Calculated properties

1. Ta₄AuAlC₂ (space group P-6m2): DFT (r2SCAN) permittivity at 633 nm (ε1) -0.44, permittivity at 633 nm (ε2) 25
2. LaCu₄Ga₈ (space group I4/mmm): DFT (r2SCAN) permittivity at 633 nm (ε1) -18, permittivity at 633 nm (ε2) 34